ordered In₀.₅Ga₀.₅N (P3m1, No. 156), +2.4% isotropic strain within the (0001) plane by MACE-MPA-0 (machine-learned potential) -> cell volume per atom 14 Å³/atom
Ga2NBr (P3m1) by rVV10 -> cell volume per atom 21 Å³/atom
TiVC₂ (P4/mmm, No. 123) by DFT-r2SCAN -> cell volume per atom 10 Å³/atom
ordered NbAs₀.₅P₀.₅ (Cc, No. 9) by MACE-MPA-0 (machine-learned potential) -> cell volume per atom 16 Å³/atom